crystal	symmetry	system	method	remark	result
Zn2GaCr3Te8	R-3m	-	r2SCAN+rVV10	-	Zn c-axis RMS displacement at 298 K 0.111 Å; root-mean-square displacement of zinc perpendicular to the c axis at 298 K 0.108 Å; Ga c-axis RMS displacement at 298 K 0.102 Å; root-mean-square displacement of gallium perpendicular to the c axis at 298 K 0.130 Å; Cr c-axis RMS displacement at 298 K 0.089 Å; root-mean-square displacement of chromium perpendicular to the c axis at 298 K 0.089 Å
Al1 H1 Si1 Sr1	P3m1, No. 156	300 K	r2SCAN	-	force from third-order IFCs as % of that from second-order IFCs at classical thermal displacements 19; 4ph percentage of the scattering rate of heat-carrying modes 8; wave-like tunneling share of κL in percent 1
CsYHgSe3	Cmcm	-	r2SCAN+rVV10 and r2SCAN	-	average LO phonon energy 20 meV
Nd2Tc2O7	Fd-3m	at 300 K	r2SCAN	-	frequency at which the normalised accumulated lattice thermal conductivity for 100 nm crystallites reaches 50% 74 cm⁻¹; frequency at which the normalised accumulated lattice thermal conductivity for 100 nm crystallites reaches 90% 247 cm⁻¹
Ga2 S3	R-3m, No. 166	n-type carriers	HSE06 + spin-orbit coupling	-	S (600 K, doping 1e+18 cm⁻³) -526 uV/K; S (600 K, doping 1e+19 cm⁻³) -330 uV/K; S (600 K, doping 1e+20 cm⁻³) -152 uV/K; S (600 K, doping 1e+21 cm⁻³) -50 uV/K
As2 F12 Mg1	P-1, No. 2	p-type transport	HSE06 + spin-orbit coupling	The holes are so heavy that they may hop rather than move in bands, which the calculation assumes	S (600 K, doping 1e+18 cm⁻³) 918 uV/K; S (600 K, doping 1e+19 cm⁻³) 719 uV/K; S (600 K, doping 1e+20 cm⁻³) 521 uV/K; S (600 K, doping 1e+21 cm⁻³) 323 uV/K
F6 Sn1 Zn1	R-3, No. 148	n-type carriers	HSE06 + spin-orbit coupling	-	S (900 K, doping 1e+18 cm⁻³) -557 uV/K; S (900 K, doping 1e+19 cm⁻³) -360 uV/K; S (900 K, doping 1e+20 cm⁻³) -174 uV/K
C4H6CuO6	P21/c, No. 14	-	r2SCAN+rVV10	-	C rms displacement from equilibrium along a, ⟨u_a²⟩^(1/2), at 298 K 0.128 Å; square root of the b-axis mean-square displacement of C at 298 K 0.152 Å; C c-axis RMS displacement at 298 K 0.135 Å; O rms displacement from equilibrium along a, ⟨u_a²⟩^(1/2), at 298 K 0.134 Å; square root of the b-axis mean-square displacement of O at 298 K 0.164 Å; O c-axis RMS displacement at 298 K 0.140 Å
olivine-type CaYGaO4	Pnma	at 600 K	r2SCAN	-	force from third-order IFCs as % of that from second-order IFCs at classical thermal displacements 24; 4ph percentage of the scattering rate of heat-carrying modes 6; wave-like tunneling share of κL in percent 13
Hf1 Se6 Zr2	P-3m1, No. 164	-	r2SCAN+rVV10	-	one-dimensional r.m.s. amplitude of vibration of hafnium atoms at 298 K 0.090 Å; one-dimensional r.m.s. amplitude of vibration of zirconium atoms at 298 K 0.093 Å; one-dimensional r.m.s. amplitude of vibration of selenium atoms at 298 K 0.084 Å
Al2TiO5	Cmc21	-	r2SCAN	-	elastic constant C11 375 GPa; elastic constant C12 169 GPa; elastic constant C13 153 GPa; elastic constant C22 360 GPa; elastic constant C23 92.1 GPa; elastic constant C33 351 GPa
Bi6WO12	R-3	electrons	r2SCAN + spin-orbit coupling	-	peak thermoelectric power factor per relaxation time at 300 K 7.7 ×10¹⁰ W/(m K² s); peak thermoelectric power factor per relaxation time at 600 K 17 ×10¹⁰ W/(m K² s); peak thermoelectric power factor per relaxation time at 900 K 24 ×10¹⁰ W/(m K² s)
orthorhombic antiperovskite Ca3GeO	Pnma, No. 62	300 K	r2SCAN	-	a-axis lattice thermal conductivity 2.9 W/(m K); lattice contribution to the b-axis thermal conductivity 2.7 W/(m K); c-axis phonon thermal conductivity kph 3.0 W/(m K)
Cs2 I6 Li1 Sc1	P-3m1, No. 164	-	r2SCAN+rVV10	-	enthalpy of formation -1.61 eV/atom
BaSr3Ca2Mo2O12	R3m	electrons	r2SCAN + spin-orbit coupling	-	S (900 K, doping 1e+18 cm⁻³) -756 uV/K; S (900 K, doping 1e+19 cm⁻³) -557 uV/K; S (900 K, doping 1e+20 cm⁻³) -360 uV/K; S (900 K, doping 1e+21 cm⁻³) -167 uV/K
Co1 Ga2 Se4	I-4, No. 82	300 K	r2SCAN	-	force from third-order IFCs as % of that from second-order IFCs at classical thermal displacements 18; 4ph percentage of the scattering rate of heat-carrying modes 7; wave-like tunneling share of κL in percent 1
orthorhombic BeSiN2	-	n-type carriers	HSE06 + spin-orbit coupling	-	maximum PF/τ at 300 K with a Seebeck coefficient of at least 100 μV/K in magnitude 5.9 ×10¹⁰ W/(m K² s); maximum PF/τ at 600 K with a Seebeck coefficient of at least 100 μV/K in magnitude 19 ×10¹⁰ W/(m K² s)
Bi1 I1 Se1	Pnma, No. 62	n-type carriers	HSE06 + spin-orbit coupling	-	S (900 K, doping 1e+18 cm⁻³) -654 uV/K; S (900 K, doping 1e+19 cm⁻³) -459 uV/K; S (900 K, doping 1e+20 cm⁻³) -260 uV/K; S (900 K, doping 1e+21 cm⁻³) -68 uV/K
Ca2 O6 Pt1 Sn1	P21/c, No. 14	-	r2SCAN + spin-orbit coupling	-	S (undoped, 900 K) -448 uV/K
Nb1 Pt3	Pmmn, No. 59	600 K	r2SCAN	metallic, and in good metals electrons carry most of the heat; the lattice part leaves out scattering by electrons, so may be too high	lattice thermal conductivity (kL) 2.3 W/(m K); κ_lat without phonon-isotope scattering 2.3 W/(m K); lattice thermal conductivity at a grain size of 100 nm 2.0 W/(m K); thermal diffusivity α (lattice only) 0.89 mm²/s; isochoric volumetric heat capacity 2.62 MJ/(m³ K); heat-capacity-weighted anharmonic linewidth (% of frequency) 2.5
wolframite-type ScNbO4	-	-	r2SCAN	-	one-dimensional r.m.s. amplitude of vibration of scandium atoms at 298 K 0.071 Å; one-dimensional r.m.s. amplitude of vibration of niobium atoms at 298 K 0.062 Å; one-dimensional r.m.s. amplitude of vibration of oxygen atoms at 298 K 0.078 Å
B2 Cr2 Ni1	Immm, No. 71	-	r2SCAN	-	vibrational Helmholtz free energy at 50 K 71 meV atom⁻¹; vibrational Helmholtz free energy at 100 K 70 meV atom⁻¹; vibrational Helmholtz free energy at 200 K 64 meV atom⁻¹; vibrational Helmholtz free energy at 298 K 50 meV atom⁻¹; vibrational Helmholtz free energy at 600 K -27 meV atom⁻¹; vibrational Helmholtz free energy at 1000 K -184 meV atom⁻¹
Ba1 O3 Zr1	Imma, No. 74	n-type carriers	r2SCAN + spin-orbit coupling	-	S (300 K, doping 1e+18 cm⁻³) -523 uV/K; S (300 K, doping 1e+19 cm⁻³) -328 uV/K; S (300 K, doping 1e+20 cm⁻³) -157 uV/K; S (300 K, doping 1e+21 cm⁻³) -51 uV/K
double perovskite Ca2ScNbO6	-	600 K	r2SCAN	-	frequency at which the normalised accumulated lattice thermal conductivity for 100 nm crystallites reaches 50% 95 cm⁻¹; frequency at which the normalised accumulated lattice thermal conductivity for 100 nm crystallites reaches 90% 305 cm⁻¹
Sc2 Te3	C2/m, No. 12	-	r2SCAN + spin-orbit coupling	The undoped crystal's own electrons and holes change the coefficient by 10 μV/K or more up to 10¹⁹ per cm³ at 300 K, up to 10²⁰ at 600 K and up to 10²⁰ at 900 K, and the second set's often at heavier doping and lower temperature too. Those values, of which some even have their sign reversed, hang on the overlap, and on giving electrons and holes the same relaxation time. r2SCAN can close a real gap. HSE06 gives these bands a gap of 0.22 eV	intrinsic Seebeck coefficient at 300 K with DOS scattering 70 uV/K; intrinsic Seebeck coefficient at 600 K with DOS scattering 64 uV/K; intrinsic Seebeck coefficient at 900 K with DOS scattering 58 uV/K
Ga1 Li1 O8 W2	P2/c, No. 13	300 K	r2SCAN	-	force from third-order IFCs as % of that from second-order IFCs at classical thermal displacements 13; 4ph percentage of the scattering rate of heat-carrying modes 6; wave-like tunneling share of κL in percent 13
Co3 Si7 Y3	Amm2, No. 38	-	r2SCAN	-	electron–phonon coupling constant λ 0.81; Σλ_ν/λ for the three lowest phonon branches (ν = 1–3) 47 %; superconducting transition temperature 5.3 K; anisotropic superconducting transition temperature 6.0 K; Tc (McMillan) 6.1 K; critical temperature Tc estimated with the Allen–Dynes equation 6.4 K
Ba2 Ge2 Se5	Pnma, No. 62	-	r2SCAN+rVV10	-	one-dimensional r.m.s. amplitude of vibration of barium atoms at 0 K 0.042 Å; one-dimensional r.m.s. amplitude of vibration of germanium atoms at 0 K 0.047 Å; one-dimensional r.m.s. amplitude of vibration of selenium atoms at 0 K 0.047 Å
In1 Li1 O7 P2	P21, No. 4	-	r2SCAN	-	maximum polar-mode LO frequency ωLO 1247 cm⁻¹
Bi1 Mg1 Sb1 Sr2	Cmc21, No. 36	-	r2SCAN	signs depend on the cell's orientation	second-order nonlinear coefficient d33 -25.7 pm/V; second-order nonlinear coefficient d32 -22.5 pm/V; second-order nonlinear coefficient d31 7.94 pm/V
SrSb	P-62m	at 300 K	r2SCAN+rVV10	-	Λ_median of heat-carrying phonons 27 nm; median group speed of heat-conducting phonon modes 1.9 km s⁻¹; median lifetime of heat-carrying phonons 13 ps
Ge1 Hg2 P4 Si1	I-4, No. 82	300 K	r2SCAN	-	a-axis lattice thermal conductivity 2.6 W/(m K); lattice contribution to the b-axis thermal conductivity 2.6 W/(m K); c-axis phonon thermal conductivity kph 2.3 W/(m K)